First-principles data

| formula | space group | method | remark | result |
|---|---|---|---|---|
| RhPtAl$_{2}$ | P4/mmm, tetragonal | WC | - | density of states within about 0.2 eV of the Fermi level 0.258 states/eV per atom; mean Fermi velocity 8.670 10⁵ m/s |
| Pb6SSe5 | C2/m | LDA | doubtful: the gap is so narrow that the bands may be inverted | hole mass (harmonic mean over directions) 0.088 m_e |